Computed values

[DFT-PBEsol] diamond-cubic Ge (Fd-3m): Hill-averaged shear modulus GH = 44.31 GPa, Hill-averaged Young's modulus = 108.9 GPa, second-order elastic constant C11 = 111.4 GPa, second-order elastic constant C12 = 44.67 GPa, second-order elastic constant C44 = 53.59 GPa, Poisson's ratio (Voigt–Reuss–Hill average) = 0.229; vs lab value: shear modulus 54.5 GPa (isotropic aggregate from single-crystal elastic constants), Young's modulus 132 GPa, C11 128.4 GPa (single crystal, 298 K, adiabatic), C12 48.3 GPa (single crystal, 298 K, adiabatic), C44 67 GPa (diamond, single crystal), Poisson's ratio 0.278 (cubic)
[SevenNet-0 (machine-learned potential)] SnGeO₄ (Pmmm): Hill-averaged shear modulus GH = 93.05 GPa, Hill-averaged Young's modulus = 239.9 GPa, Poisson's ratio (Voigt–Reuss–Hill average) = 0.289, vL (polycrystal) = 7.067 km/s, transverse wave speed cT in a polycrystalline solid = 3.848 km/s, Debye temperature from elastic constants = 570.4 K
[PET-OMat-S (machine-learned potential)] Si6SnGe5 (P31m): Hill-averaged shear modulus GH = 47.53 GPa, Hill-averaged Young's modulus = 115.8 GPa, Γ-point frequency of the computational cell's topmost phonon branch = 442.9 cm⁻¹, alloy formation enthalpy from the P-6m2 parent compounds SiGe and SiSn = 9.810 meV atom⁻¹, Poisson's ratio (Voigt–Reuss–Hill average) = 0.218, calculated Vickers hardness (empirical relation) = 7.177 GPa
[PET-OMAD-S (machine-learned potential)] SrZn₃Cu₂ (P6/mmm): Hill-averaged shear modulus GH = 35.09 GPa, Hill-averaged Young's modulus = 91.07 GPa, second-order elastic constant C11 = 106.3 GPa, second-order elastic constant C12 = 45.37 GPa, second-order elastic constant C13 = 61.28 GPa, second-order elastic constant C33 = 139.9 GPa
[SevenNet-0 (machine-learned potential)] Ru2PAs (Pmn21): Hill-averaged shear modulus GH = 36.71 GPa, Hill-averaged Young's modulus = 101.6 GPa
[MACE-MPA-0+D3(BJ) (machine-learned potential)] Cu2WS2Se2 (Fmm2): Hill-averaged shear modulus GH = 22.21 GPa, Hill-averaged Young's modulus = 52.99 GPa, Poisson's ratio (Voigt–Reuss–Hill average) = 0.193
[PET-OMat-S (machine-learned potential)] Ta2WMoSi8 (Cmm2): Hill-averaged shear modulus GH = 141.4 GPa, Hill-averaged Young's modulus = 340.3 GPa
[SevenNet-0 (machine-learned potential)] Ba₃Zr₂SnO₉ (Cmmm): Hill-averaged shear modulus GH = 85.79 GPa, Hill-averaged Young's modulus = 215.6 GPa, Γ-point frequency of the computational cell's topmost phonon branch = 728.7 cm⁻¹